| Formula | Symmetry | Case | Functional | Remark | Result |
|---|---|---|---|---|---|
| cubic Ni | Fm-3m | isolated [110] wire in vacuum, 0.87 nm in diameter,, 14 atoms per repeat | RPBE on rescaled PBEsol geometries | not checked against measurements | energy ΔE above the bulk crystalline phase (T = 0 K) 0.613 eV per atom; excess energy normalized by the nominal surface area at 0 K 1.96 J/m² |
| bilayer of GaSe-type GaInTe2 (Te-In-Ga-Te from the bottom) on GaSe-type GaInTe2 (Te-Ga-In-Te from the bottom) sliding from AbbA BccB to AbbA CaaC stacking | - | sites lettered from the bottom, anions in capitals | rev-vdW-DF2 | not checked against measurements; sensitive to the choice of valence shells | Frenkel-Kontorova shear soliton energy 0.658 eV/nm; tensile domain-wall energy per unit length in the FK model 1.064 eV/nm; tensile domain wall width (Frenkel-Kontorova model) 5.72 nm |
| Li/Ti co-substituted wurtzite GaN with cation-site fractions of 4.17% Li and 8.33% Ti | - | stress-free, one quasi-random Ga42Ti4Li2N48 cell | HSE06 on r2SCAN+rVV10 geometries | this method missed its lab check | calculated bandgap energy (counting any defect levels) 2.96 eV |
| pristine RuAl (110) facet | - | surface Ru atom (bonded to 6 Al and 4 Ru, and to 2 C and Co of the adsorbate; 0.2 Å above the adsorbate-free surface's top heavy atom; one of 2 alike) beside intact adsorbed CoCp2, coverage 1.00 per nm² | RPBE ΔSCF on r2SCAN+rVV10 geometries | its lab check passed, but had no case like this; partly dissociated, with a bond stretched by over 18%; may be in another magnetic state; its calibration, in a metal, may not carry over; at best metastable, as a reacted form is lower | Ru 3d5/2 binding energy (referenced to the Fermi level, calibrated to one measured line) 279.05 eV |
| ordered Hf0.5Zr0.5O2 | Pc | fluorine–tantalum defect pair (F_O–Ta_Hf), polar orthorhombic phase, Hf and Zr in alternate (001) planes, charge -1, spin 1/2, on the O site with 2 Hf and 2 Zr at a mean 2.19 Å, about C1 symmetry, nucleus: Ta with 6 O at 1.99 to 2.42 Å and 1 Zr at 2.91 Å, part of the defect and with the most spin | PBEsol on HSE06 geometries | this charge is never the stable one | Voronoi atomic spin population ρ 0.474 electrons |
| amorphous Ta2O5 with a surface OH density of 4.7 nm⁻² | - | C atom (in C4H13N2OTi; bonded to 3 H and N; C-N 1.47 Å; one of 2 alike) of the adsorbed product of the step O-Ti(NMe2)3* + H2O → O-Ti(NMe2)2(OH)* + HNMe2 (earlier: Ti(NMe2)4 binds at O-H and loses NMe2 as HNMe2), coverage 0.79 per nm² | r2SCAN ΔSCF on r2SCAN+rVV10 geometries | its lab check passed, but had no case like this; one small patch, and a learned potential made the glass; the surface is metastable, as it has a lower form; the product may have lower forms | C 1s core ionization energy (relative to the vacuum level of the surface with no adsorbate, calibrated using one experimental peak) 289.58 eV |
| HfO2(-111) (monoclinic, hydroxylated, terminal OH 2.3/nm², bridging OH 2.3/nm²) | - | band of the symmetric W-F stretch of F bonded to W (one mode per cell) at the reacting site after the step O-H* + WF6 → O-WF5* + HF, 1.3 nm² cell | GGA-PBEsol | not checked against measurements; other bonds also changed, which the equation doesn't show; the product may have lower forms | infrared intensity per cell for polarization perpendicular to the surface 55 km/mol |
| Ru(0001), with a quarter layer of O in hcp hollows (2×2) | - | C atom (bonded to H, 2 C and Mo; one of 2 alike) of intact adsorbed Mo(C6H6)2, coverage 0.99 per nm² | RPBE ΔSCF on r2SCAN+rVV10 geometries | its lab check passed, but had no case like this; partly dissociated, with a bond stretched by over 18%; at best metastable, as a reacted form is lower; a bond of the surface opens | C 1s binding energy (referenced to the Fermi level, calibrated to one measured line) 283.89 eV |